Simulation summary

rhombohedral InMg2BiO6 [R3], evaluated at temperature T = 600 K by r2SCAN meta-GGA → κ_L,a 4.8 W m-1 K-1, LTC along the b-axis 4.8 W m-1 K-1, lattice thermal conductivity along [001] 5.0 W m-1 K-1